the reaction Al(N(CH3)2)3* → Al(N(CH3)2)2* + N(CH3)2* on Al/Ni-terminated NiAl(110) precovered with 1.2 iPr-dad per nm² (1.64 nm² cell, iPr-dad: 1,4-diisopropyl-1,4-diazabutadiene) was studied in rev-vdW-DF2, where its Al-N separation at the saddle point for the dissociating bond equals 3.18 angstrom, its magnitude of the imaginary frequency at the transition state in the rigid-slab approximation equals 83 1/cm, its Q_ads^TS (Bader, net) equals -0.41 e and its zero-point vibrational energy correction to the forward reaction barrier equals -0.03 eV.
the reaction Al(iPr-amd)I2* → AlI2* + iPr-amd* on Al/Cu-terminated θ-CuAl2(101) (iPr-amd: N,N'-diisopropylacetamidinate) was studied in rev-vdW-DF2, where its Al-N separation at the saddle point for the dissociating bond equals 3.04 angstrom, its magnitude of the imaginary frequency at the transition state in the rigid-slab approximation equals 54 1/cm, its Q_ads^TS (Bader, net) equals -0.87 e and its zero-point vibrational energy correction to the forward reaction barrier equals -0.04 eV.
the reaction Al(N(CH3)2)3* → Al(N(CH3)2)2* + N(CH3)2* on Al-terminated RuAl(100) precovered with 14.9 Al per nm² (1.61 nm² cell) was studied in rev-vdW-DF2 (remark: the layer is metastable), where its Al-N separation at the saddle point for the dissociating bond equals 3.39 angstrom, its magnitude of the imaginary frequency at the transition state in the rigid-slab approximation equals 53 1/cm, its Q_ads^TS (Bader, net) equals -1.06 e and its zero-point vibrational energy correction to the forward reaction barrier equals -0.05 eV.
Within rev-vdW-DF2, the reaction AlH3(N(CH3)3)* → AlH3* + N(CH3)3* on Ir(111) precovered with 2.5 Me-amd per nm² (1.61 nm² cell, Me-amd: N,N'-dimethylacetamidinate) (remark: the barrier may be too high, as the path starts above the reactants' lowest state) is found to have an Al-N separation at the saddle point for the dissociating bond of 2.74 angstrom, a magnitude of the imaginary frequency at the transition state in the rigid-slab approximation of 44 1/cm, a Q_ads^TS (Bader, net) of 0.88 e and a zero-point vibrational energy correction to the forward reaction barrier of -0.06 eV.
the reaction Al(Me-amd)* → Al* + Me-amd* on Al-terminated Ni2Al3(10-11) (Me-amd: N,N'-dimethylacetamidinate) was studied in rev-vdW-DF2, where its Al-N separation at the saddle point for the dissociating bond equals 3.31 angstrom, its magnitude of the imaginary frequency at the transition state in the rigid-slab approximation equals 107 1/cm, its Q_ads^TS (Bader, net) equals -2.38 e and its zero-point vibrational energy correction to the forward reaction barrier equals -0.04 eV.
the reaction Al(N(CH3)2)Br2* → AlBr2* + N(CH3)2* on Al-terminated D023-ZrAl3(110) was studied in rev-vdW-DF2, where its Al-N separation at the saddle point for the dissociating bond equals 3.06 angstrom, its magnitude of the imaginary frequency at the transition state in the rigid-slab approximation equals 122 1/cm, its Q_ads^TS (Bader, net) equals -1.43 e and its zero-point vibrational energy correction to the forward reaction barrier equals -0.05 eV.